Calculated properties

Formula & Space group & measured & Theory & E_surf [J/m²] \\
\hline
PdCdSb(110) & F-43m, no. 216 & - & PBE & 0.66 \\
hexagonal close-packed metallic lead(10-11) & - & Pb (Fm-3m): mean surface energy = 0.56 J/m² (generally measured just below melting point) & r2SCAN & 0.32 \\
Cr3Si-type Ti3Pt(110) & - & - & r2SCAN+rVV10 & 2.55 \\
Th3Rh(010) & Pnma, no. 62 & - & r2SCAN & 1.25 \\